DFT results

aqueous cleavage of the Si-Si bond of SiH(OSiH3)(SiH3)-SiH3 (a cluster model of silicon's native oxide) by HF, 3 additional explicit water molecules, 1 M etchant, associative mechanism by B3LYP-D4/C-PCM (remark: this method missed its lab check) → rise in G at 25 °C evaluated between the same two points as the ωB97M-V barrier 105.1 kJ mol⁻¹
reaction of water with Ge(GeH3)3-H (a cluster model for germanium) that breaks the Ge-H bond in aqueous solution, microsolvated by 3 additional waters, in pure water, direct adduct-free channel by B3LYP-D4/C-PCM (remark: this method missed its lab check; ωB97M-V's barriers for Ge and SiGe are far above those from measured etch rates) → rise in G at 25 °C evaluated between the same two points as the ωB97M-V barrier 197.7 kJ mol⁻¹
the aqueous cleavage of the Si-N bond of Si(OH)F2-NHSiH3 (a cluster model of silicon nitride) by HF2⁻, 3 further explicit waters, etchant at 1 mol/L, associative path by B3LYP-D4/C-PCM (remark: this method missed its lab check; ωB97M-V's Si-N barriers are far below those from measured etch rates) → rise in G at 25 °C evaluated between the same two points as the ωB97M-V barrier 27.0 kJ mol⁻¹
hydrolysis of the Si–Cl bond in Si(SiH3)3–Cl (a cluster model of halogen-etched silicon) in aqueous solution, associative pathway in pure water, 3 extra explicit H2O by B3LYP-D4/C-PCM (remark: this method missed its lab check) → rise in G at 25 °C evaluated between the same two points as the ωB97M-V barrier 37.2 kJ mol⁻¹